crystal	symmetry	theory	result
cubic GeAs4Se8	F-43m, No. 216	r²SCAN+rVV10	total magnetic moment per atom 0.00 μB per atom
BaRuO3	P321	r2SCAN	G 32 GPa; Young's modulus 85 GPa
(0001) trigonal PbO2 surface	P-3m1, No. 164	DD-RSH-CAM, as a correction to r²SCAN+rVV10	ionisation energy (DD-RSH-CAM) 9.48 eV; electron affinity χ calculated with DD-RSH-CAM 7.50 eV
(10-1) monoclinic TaNb5Se8 surface	Pm, No. 6	r2SCAN	surface energy σ 0.61 J/m²